PBE0-D3(BJ)//ωB97X-D3(BJ) predicts that the dissociative attachment process e + SiClBr3 → Cl + SiBr3⁻ in the gas phase (remark: not checked against measurements) has a thermochemical onset at 0 K of 1.39 eV.
CCSD(T)//ωB97X-D3(BJ) gives the gas-phase DEA channel Ge(OH)3 + e⁻ → Ge(OH)2 + OH⁻ (remark: not checked against measurements) a thermochemical onset at 0 K of 0.30 eV.
PBE0-D3(BJ)//ωB97X-D3(BJ) gives the gas-phase dissociative electron attachment e⁻ + V(vinyl)Cl3 → V(vinyl)Cl2⁻ (rearranged) + Cl (remark: not checked against measurements) a thermochemical onset at 0 K of 1.05 eV.
B2GP-PLYP-D3(BJ)//ωB97X-D3(BJ) gives the gas-phase dissociative electron attachment e⁻ + RhBr3 → RhBr2 + Br⁻ (remark: not checked against measurements; a ground state's spin is unsure) a thermochemical onset at 0 K of -1.08 eV.